{"formula": "Ti3Sn", "sg": "Pm-3m", "xc": "LDA", "DOS within ~0.4 eV of EF [states/eV per atom]": 1.535}
{"formula": "Fe4Co3NiB4", "sg": "Amm2", "case": "Ru substituting for Fe (site 2 of 3), 1 in 12", "xc": "r²SCAN", "DOS within ~0.4 eV of EF [states/eV per atom]": 0.549, "spin polarization near the Fermi level [%]": -47.90, "cell spin magnetic moment [Bohr magnetons]": 40.23, "max. atomic spin moment ms [Bohr magnetons]": 2.643}
{"formula": "Mo2PdV3", "sg": "P4/mmm, #123", "case": "neutral Mo on the vanadium site (Mo_V) (next to 4 Mo, 4 Pd and 6 V), 24-atom cell", "xc": "r²SCAN", "DOS within ~0.4 eV of EF [states/eV per atom]": 0.902}
{"formula": "AgPd2Zn", "sg": "P4/mmm, #123", "xc": "r²SCAN", "DOS within ~0.4 eV of EF [states/eV per atom]": 0.232}
{"formula": "InB5P3As3", "sg": "Cm", "xc": "r²SCAN", "DOS within ~0.4 eV of EF [states/eV per atom]": 0.108}
{"formula": "monoclinic tricobalt tetraselenide", "xc": "rev-vdW-DF2", "DOS within ~0.4 eV of EF [states/eV per atom]": 0.746, "spin polarization near the Fermi level [%]": -20.61, "max. atomic spin moment ms [Bohr magnetons]": 1.152}
{"formula": "Nb2O7Sr3", "sg": "I4/mmm, #139", "xc": "GGA-PBEsol", "DOS within ~0.4 eV of EF [states/eV per atom]": 0.228}
{"formula": "Co3Ni5Ru2", "sg": "P3m1, #156", "xc": "OFR2", "DOS within ~0.4 eV of EF [states/eV per atom]": 1.227, "spin polarization near the Fermi level [%]": -39.26, "max. atomic spin moment ms [Bohr magnetons]": 1.801}
{"formula": "Cr4HfNb", "sg": "F-43m, #216", "case": "Co substituting for Cr (Co_Cr), 1 in 16", "xc": "r2SCAN+rVV10", "DOS within ~0.4 eV of EF [states/eV per atom]": 0.847}
{"formula": "Ca2IrInN", "sg": "P4/mmm", "case": "Ge substituting for In, 1 in 6", "xc": "GGA-PBEsol", "DOS within ~0.4 eV of EF [states/eV per atom]": 0.468}
{"formula": "La6Sn2Te3S", "sg": "P-1", "case": "neutral H interstitial, 36-atom cell", "xc": "BEEF-vdW", "DOS within ~0.4 eV of EF [states/eV per atom]": 0.501}
{"formula": "LaRh9Sc2", "sg": "C2/m, #12", "xc": "WC", "DOS within ~0.4 eV of EF [states/eV per atom]": 1.028}